Computed values

Calculations on lithium bismuth oxide (LiBiO2) (P63/mmc, no. 194) with r²SCAN yield a hole conductivity effective mass (directional harmonic mean) of 1.610 m0.
With LDA+U, we obtain for normal spinel manganese gallate (remark: doubtful) a hole conductivity effective mass (directional harmonic mean) of 2.779 m0.
With PBE+D3, we obtain for In2GeSiO7 (Cm) (+1.2% biaxial strain in the (001) plane) (remark: doubtful) a hole conductivity effective mass (directional harmonic mean) of 1.744 m0.
Calculations on gallium aluminum nitride (GaAl2N3) (P3m1, no. 156) with LDA (remark: doubtful) yield a hole conductivity effective mass (directional harmonic mean) of 0.582 m0.
With PBEsol, we obtain for In4AlP5 (R3m) (+1% uniaxial strain along [0001]) a hole conductivity effective mass (directional harmonic mean) of 0.169 m0, a strain energy of 0.853 meV atom⁻¹ and a uniaxial stress (+ tensile, − compressive) of 1.139 GPa.
With PBE+D3(BJ), we obtain for AlB5N6 (P-62m, no. 189) a hole conductivity effective mass (directional harmonic mean) of 0.925 m0.
Calculations on LaFeAl2O6 (I-42m) with r²SCAN (remark: not the ground state) yield a hole conductivity effective mass (directional harmonic mean) of 1.017 m0 and a max. atomic spin moment ms of 3.872 μB.
Calculations on Zn6SeTe5 (P3m1, no. 156) (under uniaxial strain of +2% in the [1-100] direction, other dimensions fixed) with PBEsol yield a hole conductivity effective mass (directional harmonic mean) of 0.209 m0, a strain energy of 2.598 meV atom⁻¹ and a uniaxial stress (+ tensile, − compressive) of 1.656 GPa.
With PBE+D3(BJ), we obtain for NaGaBr4 (Cmcm) a hole conductivity effective mass (directional harmonic mean) of 2.027 m0.
With PBE, we obtain for BiSb3Si4O14 (R-3m, no. 166) (remark: doubtful) a hole conductivity effective mass (directional harmonic mean) of 2.273 m0.
With PBE, we obtain for TlInClBr (P4mm, no. 99) (uniaxial [001] strain of +1%) a hole conductivity effective mass (directional harmonic mean) of 0.458 m0, a strain energy of 0.146 meV atom⁻¹ and a uniaxial stress (+ tensile, − compressive) of 0.147 GPa.
Calculations on SnSiSe4 (I-4, no. 82) with r²SCAN (remark: doubtful) yield a hole conductivity effective mass (directional harmonic mean) of 0.708 m0.
Calculations on MoSeTe (P-6m2) with GLLB-SC yield a hole conductivity effective mass (directional harmonic mean) of 0.865 m0.
Calculations on Ba2TiOF6 (Cc) with PBEsol (remark: doubtful) yield a hole conductivity effective mass (directional harmonic mean) of 1.502 m0.
Calculations on HfMoO5 (Cm) (Cm order with 71% unlike pairs) with r²SCAN (remark: doubtful) yield a hole conductivity effective mass (directional harmonic mean) of 2.635 m0.
With PBE+D3(BJ), we obtain for AuBiAsBr (R3m, no. 160) a hole conductivity effective mass (directional harmonic mean) of 0.523 m0.
Calculations on AlGaO3 (R3c) with LDA yield a hole conductivity effective mass (directional harmonic mean) of 1.468 m0.
With PBE, we obtain for mercury manganese oxide (HgMn2O4) (C2/c, no. 15) (remark: doubtful) a hole conductivity effective mass (directional harmonic mean) of 1.591 m0.
Calculations on SnTi3N4Cl4 (Cmm2, no. 35) with vdW-DF-cx (remark: doubtful) yield a hole conductivity effective mass (directional harmonic mean) of 0.546 m0.
With optB88-vdW, we obtain for ScCuOS (Pmm2, no. 25) (remark: doubtful: the gap is so narrow that the bands may be inverted) a hole conductivity effective mass (directional harmonic mean) of 1.429 m0.
Calculations on yttrium aluminum oxide (Y3AlO6) (R-3, no. 148) with LDA (remark: doubtful) yield a hole conductivity effective mass (directional harmonic mean) of 1.925 m0.
With LDA, we obtain for 2H-MoTe2 (P63/mmc) (+1.5% biaxial strain in the (0001) plane) a hole conductivity effective mass (directional harmonic mean) of 1.294 m0.
Calculations on B-niobium(V) oxide (uniaxial [010] strain of -0.8%) with PBE yield a hole conductivity effective mass (directional harmonic mean) of 3.768 m0.
Calculations on Zn6SSe3Te2 (P3m1) (at 4.5 GPa) with PBE yield a hole conductivity effective mass (directional harmonic mean) of 0.245 m0.
Calculations on Sc2InN3 (P-3m1) (-2% uniaxial strain along [0001]) with LDA (remark: doubtful) yield a hole conductivity effective mass (directional harmonic mean) of 0.569 m0.
Calculations on SnSiO4 (P21/c, no. 14) (under uniaxial strain of +2% in the [100] direction, other dimensions fixed) with TPSS yield a hole conductivity effective mass (directional harmonic mean) of 1.449 m0, a strain energy of 4.102 meV atom⁻¹ and a uniaxial stress (+ tensile, − compressive) of 7.036 GPa.
With PBE, we obtain for TiSiC2 (R3m) a hole conductivity effective mass (directional harmonic mean) of 1.411 m0, a G_VRH of 69.01 GPa, a Young's modulus (Voigt–Reuss–Hill average) of 183.5 GPa, a c11 of 336.8 GPa and a c12 of 103.0 GPa.
With PBEsol, we obtain for a 2D slab of WSSe (remark: doubtful) a hole conductivity effective mass (directional harmonic mean) of 0.495 m0.
Calculations on Rb2Au2I5Cl (Cm, no. 8) with LDA (remark: doubtful) yield a hole conductivity effective mass (directional harmonic mean) of 0.367 m0.
Calculations on a 2D slab of W2MoTe2SSe3 with PBE yield a hole conductivity effective mass (directional harmonic mean) of 0.548 m0.
Calculations on cerium barium tin oxide (Ce2BaSnO6) (R3, no. 146) with PBE (remark: doubtful) yield a hole conductivity effective mass (directional harmonic mean) of 1.731 m0.
With revPBE+D3, we obtain for Ga2SeS (P63mc) (+1.5% biaxial strain in the (0001) plane) a hole conductivity effective mass (directional harmonic mean) of 0.291 m0, a strain energy of 3.533 meV atom⁻¹ and an average in-plane normal stress (+ tensile, − compressive) of 1.664 GPa.